{"formula": "amorphous WO3", "case": "reaction W-O + HF → W-F + H-O of one molecule with one W-O bond, at one 1.93 Å bond picked as typical, with the attacked W bonded to 6 O, and the leaving O to 2 W at an angle of 109° to the bond", "xc": "PBE0-D3(BJ) on r2SCAN+rVV10 geometries", "remark": "a learned potential made the glass; its cells are open ones, with large voids", "calculated Γ-point band gap of the cell before the molecule is introduced [eV]": 4.51, "calculated Γ-point band gap of the supercell in the pre-reaction complex [eV]": 4.52}
{"formula": "amorphous SiOC (9 at.% C, no H, modeled as Si42C10O64)", "case": "reaction Si-O + HBr → Si-Br + H-O of one molecule with one Si-O bond, representative scissile bond of 1.66 Å, attacked Si center bearing 3 O and 1 C, departing O 2-fold coordinated by Si with a bond angle of 129°", "xc": "r2SCAN+rVV10", "remark": "the glass is a bond-switching model", "calculated Γ-point band gap of the cell before the molecule is introduced [eV]": 5.45, "calculated Γ-point band gap of the supercell in the pre-reaction complex [eV]": 5.20}
{"formula": "amorphous SiO2 of low density", "case": "reaction Si-O + NH3 → Si-NH2 + H-O of one molecule with one Si-O bond, at one 1.63 Å bond picked as typical, with the attacked Si bonded to 4 O, and the leaving O to 2 Si at an angle of 136° to the bond", "xc": "PBE0-D3(BJ) on r2SCAN+rVV10 geometries", "remark": "the glass is a bond-switching model", "calculated Γ-point band gap of the cell before the molecule is introduced [eV]": 8.32, "calculated Γ-point band gap of the supercell in the pre-reaction complex [eV]": 7.70, "calculated Γ-point band gap of the cell at the transition state [eV]": 7.01, "calculated supercell band gap at Γ in the product state [eV]": 7.42}
{"formula": "a-GeS2", "case": "reaction Ge-S + H2S → Ge-SH + H-S of one molecule with one Ge-S bond, single 2.14 Å bond picked for low TS energy, attacked Ge 3-fold coordinated by S, leaving S 2-fold coordinated by Ge, bond angle at that S 100°", "xc": "PBE0-D3(BJ) on r2SCAN+rVV10 geometries", "remark": "a learned potential made the glass", "calculated Γ-point band gap of the cell before the molecule is introduced [eV]": 2.79, "calculated Γ-point band gap of the supercell in the pre-reaction complex [eV]": 3.06}
{"formula": "B/P co-doped amorphous silica (3 B and 2 P per 14 Si, Si28B6P4O75 supercell)", "case": "reaction P-O + H2S → P-SH + H-O of one molecule with one P-O bond, attack on P with 4 O ligands, at one bond of length 1.58 Å selected for a low TS, leaving O attached to 1 P and 1 Si at 131° relative to the bond", "xc": "PBE0-D3(BJ) on r2SCAN+rVV10 geometries", "remark": "the glass is a bond-switching model", "calculated Γ-point band gap of the cell before the molecule is introduced [eV]": 7.73, "calculated Γ-point band gap of the supercell in the pre-reaction complex [eV]": 6.48, "calculated supercell band gap at Γ in the product state [eV]": 7.21}
{"formula": "a-Y2O3", "case": "reaction Y-O + HCl → Y-Cl + H-O of one molecule with one Y-O bond, one bond chosen for a low-lying TS, d(Y–O) = 2.32 Å, ∠Y–O–Y = 96° and 131° from this bond, 6 O on the attacked Y, 3 Y on the leaving O", "xc": "PBE0-D3(BJ) on r2SCAN+rVV10 geometries", "remark": "a learned potential made the glass; the molecule falls apart with no barrier", "calculated supercell band gap at Γ in the product state [eV]": 6.03}
{"formula": "a-As2Se3", "case": "reaction Se-Se + HF → Se-F + H-Se of one molecule with one Se-Se bond, at a single 2.35 Å bond chosen to give a low transition state, with the attacked Se bonded to 1 Se and 1 As and the departing Se bonded to 1 Se and 1 As at 92° to the bond", "xc": "PBE0-D3(BJ) on r2SCAN+rVV10 geometries", "remark": "a learned potential made the glass; the highest of 2 saddles; the attacked bond doesn't fully break; a higher saddle may lie on the way", "calculated Γ-point band gap of the cell at the transition state [eV]": 2.13}
{"formula": "a-La2Si2O7", "case": "reaction Si-O + NH3 → Si-NH2 + H-O of one molecule with one Si-O bond, one site chosen for a low-lying TS, bond length 1.63 Å, attacked Si neighbors: 4 O, leaving O neighbors: 1 Si + 2 La, angles to the bond: 100°, 130°", "xc": "PBE0-D3(BJ) on r2SCAN+rVV10 geometries", "remark": "a learned potential made the glass", "calculated Γ-point band gap of the cell before the molecule is introduced [eV]": 6.59, "calculated Γ-point band gap of the supercell in the pre-reaction complex [eV]": 6.79, "calculated supercell band gap at Γ in the product state [eV]": 6.80}